| crystal | space group | case | functional | remark | result |
|---|---|---|---|---|---|
| magnesia | Fm-3m | Ga replacing Mg neighboring N replacing O, charge 0, atom: Mg with 1 N at 2.09 Å and 5 O at 2.10 to 2.14 Å, 2.1 Å from the defect | r2SCAN ΔSCF | such values missed their lab check, which had only other elements; the frozen core may make Mg's shifts 10 to 20% too large | Mg 2p core-level shift (CLS) referenced to the ideal bulk crystal -0.44 eV; Mg 2p BE shift due to initial-state effects, relative to the perfect lattice -0.34 eV; final-state term of the Mg 2p CLS (referenced to the defect-free bulk) -0.10 eV |
| m-hafnium dioxide | - | N replacing O neighboring Y replacing Hf, charge -1, spin 1/2, on the O site with 4 Hf at a mean 2.20 Å, about C1 symmetry, nucleus: Hf with 6 O at 2.06 to 2.24 Å and 1 N at 2.22 Å, 2.22 Å from the atom with the most spin | HSE06 | this charge is never the stable one | spin density integrated over the atom's Voronoi cell -0.007 electrons; local s-channel spin population (PAW-sphere projection) -0.001 electrons; p-projected spin magnetization within the atom's PAW sphere -0.001 electrons; integrated d spin density inside the atomic PAW sphere -0.008 electrons |
| adsorbate-free β-Ga<sub>2</sub>O<sub>3</sub>(010) | - | C atom (in C4H12N2Si; bonded to 3 H and N; C-N 1.49 Å; one of 3 alike) of reacted SiH(NMe2)3 (split into C4H12N2Si (on Ga and O), H (on Ga) and C2H6N (on Ga)), surface coverage 0.73 nm⁻² | HSE06 ΔSCF on r2SCAN+rVV10 geometries | not checked against measurements; the surface is metastable, as it has a lower form; other products may be lower | C 1s CLS (ref.: C bonded to 3 H and N in SiH(NMe2)3 gas) 0.29 eV |
| the reaction HCOOH* → HCO* + OH* on Ru(0001) precovered with 1.9 (MeCp) per nm² | - | 1.59 nm² cell | RPBE//rev-vdW-DF2 | an adsorbed state may be short-lived | reverse barrier referenced to the products adsorbed separately 0.84 eV |